Computed values

Calculations on an ultrathin sheet of tungsten selenide (WSe2) (+1% equibiaxial in-plane strain) with r2SCAN meta-GGA yield an electron affinity of 3.86 eV. Calculations on HfZrGeSiO8 [I-4] (-2.4% uniaxial strain parallel to [001]) with DFT (PBEsol) yield a lattice constant a of 4.816 Å, a lattice constant c of 10.20 Å, a density of 6.999 g/cm³, a mean distance to the nearest neighbour of 1.786 Å, a shortest distance from Zr to its first shell of neighbours of 2.115 Å and a longest distance from Zr to its first shell of neighbours of 2.255 Å. Calculations on AlGa3O6 [Cm] with DFT (PBEsol) yield a mean distance to the nearest neighbour of 1.836 Å, a lattice constant a of 12.20 Å, a lattice constant b of 3.025 Å, a lattice constant c of 5.767 Å and a mean distance from the Al site to its 6 nearest neighbours of 2.202 Å. With DFT (PBEsol), we obtain for Ca4BiSbO [I4mm] a hole mass (harmonic mean over directions) of 0.220 m_e. Calculations on scandium bismuth aluminum oxide (ScBiAl2O6) [I-42m] (P = 10 GPa) with DFT-LDA yield a lattice constant a of 5.057 Å, a lattice constant c of 7.334 Å, a density of 7.153 g/cm³, a mean distance to the nearest neighbour of 1.928 Å, a shortest distance from O to its first shell of neighbours of 1.834 Å and a longest distance from O to its first shell of neighbours of 1.856 Å. Calculations on indium gallium aluminum phosphide (In4GaAlP6) [Cm] (-3% uniaxial strain parallel to [100]) with DFT (PBEsol) yield a mean electron mass of 0.10 m_e. Calculations on cubic CsSnCl3 [Pm-3m] with DFT (PBEsol) yield a mean electron mass of 0.14 m_e. With MACE-MPA-0 (machine-learned potential), we obtain for lanthanum tantalum oxide (La3TaO7) [Cmmm] (+1% equibiaxial strain in (001)) an energy relative to the unstrained cell of 2.007 meV/atom and a mean in-plane stress, positive in tension of 2.043 GPa.